Calculated properties

formula, case, method, remark, result
hydroxylated α-cristobalite SiO₂(101) with 4.9 single silanols per nm², "reaction O-H* + CoCp2 → O-Co(C5H5)* + CpH (first ligand exchange), 1.63 nm² cell", HSE06-D3(BJ)//r2SCAN+rVV10, not checked against measurements, "adsorption energy before reaction (negative if bound) -0.77 eV; reaction energy (from the separated reactants to the adsorbed products, before desorption) -0.27 eV"
clean (111) surface of germanium in its 2×2 adatom reconstruction, "reaction Si2H6(g) → SiH3* + SiH3* (dissociative adsorption; SiH3 goes to the Ge adatom and SiH3 to the Ge rest atom) at an adatom and the nearest rest atom (bare Ge and bare Ge), 1.66 nm² cell", RPBE//r2SCAN+rVV10, not checked against measurements, adsorption energy before reaction (negative if bound) 0.21 eV; reaction energy (from the separated reactants to the product) -0.53 eV
hydrogen-passivated silicon (001) 2×1 surface having SB steps with rebonded edge atoms, "reaction Ge2H6(g) + H* → GeH3* + GeH4(g) (exchange with a surface group; the molecule's Ge atom gives one of its own H atoms to the leaving group, and takes the surface's) at a surface Si atom that is rebonded to a step, 4.73 nm² cell", ωB97M-V//r2SCAN+rVV10, not checked against measurements, "adsorption energy before reaction (negative if bound) -0.49 eV; reaction energy (from the separated reactants to the separated products) -0.15 eV; reaction energy (from the separated reactants to the adsorbed products, before desorption) -0.45 eV; desorption energy of the gaseous product 0.29 eV"
F-terminated α-Al₂O₃(0001) (15.3 F/nm²), "ligand transfer F* + Hacac → acac* + HF, which hands acac to a top Al atom (originally bonded to 3 O and 3 F), 1.37 nm² cell", rev-vdW-DF2//r2SCAN+rVV10, not checked against measurements, "adsorption energy before reaction (negative if bound) -0.39 eV; reaction energy (from the separated reactants to the separated products, in the surface's lowest form found) 1.62 eV"
"H-covered Si(110) surface, apart from the reacting sites", "reaction SiH4(g) → SiH3* + H* (dissociative adsorption) at two bonded surface atoms (bare Ge and bare Ge), 1.25 nm² cell", RPBE//r2SCAN+rVV10, not checked against measurements, adsorption energy before reaction (negative if bound) 0.18 eV; reaction energy (from the separated reactants to the product) -0.93 eV
"GaN(0001), with OH on three in four of the top Ga atoms and H2O on the rest", "reaction O-H* + MoO2Cl2 → O-MoO2Cl* + HCl (first ligand exchange), 1.05 nm² cell", HSE06-D3(BJ)//r2SCAN+rVV10, not checked against measurements; other bonds change too; the polar slab has an unscreened field, "adsorption energy before reaction (negative if bound) -1.34 eV; reaction energy (from the separated reactants to the separated products) -0.34 eV; reaction energy (from the separated reactants to the adsorbed products, before desorption) -0.75 eV; desorption energy of the gaseous product 0.41 eV"
"hydroxylated wurtzite ZnO(0001), with 5.6 bridging OH per nm²", "reaction O-H* + Sn(NMe2)4 → O-Sn(NMe2)3* + HNMe2 (first ligand exchange), 1.08 nm² cell", HSE06-D3(BJ)//r2SCAN+rVV10, not checked against measurements; the polar slab has an unscreened field, "adsorption energy before reaction (negative if bound) -2.38 eV; reaction energy (from the separated reactants to the separated products) -1.90 eV; reaction energy (from the separated reactants to the separated products, at the best site found) -2.24 eV; reaction energy (from the separated reactants to the adsorbed products, before desorption) -2.64 eV; desorption energy of the gaseous product 0.74 eV"
(110) face of rutile SnO₂ without adsorbates, "ligand transfer O* + Hhfac → O-H* + hfac*, which hands hfac to a top Sn atom (originally bonded to 5 O), 1.29 nm² cell", RPBE//r2SCAN+rVV10, not checked against measurements; sensitive to the slab's thickness, adsorption energy before reaction (negative if bound) 0.40 eV; reaction energy (from the separated reactants to the product) -0.92 eV
β-Si3N4(0001) with 6.0 NH2 and 6.0 NH per nm², "reaction Hf-N-H* + SiH2Cl2 → Hf-N-SiH2Cl* + HCl (next cycle's ligand exchange; following N-H* + HfCl4 → N-HfCl3* + HCl and then N-HfCl3* + NH3 → N-HfCl2(NH2)* + HCl and then N-HfCl2(NH2)* + NH3 → N-HfCl(NH2)2* + HCl and then N-HfCl(NH2)2* + NH3 → N-Hf(NH2)3* + HCl; the grafted Hf is bonded to one N and two NH2 of the surface), 1.50 nm² cell", r2SCAN+rVV10, not checked against measurements, "adsorption energy before reaction (negative if bound) -1.79 eV; reaction energy (from the separated reactants to the separated products, at the best site found) -0.39 eV"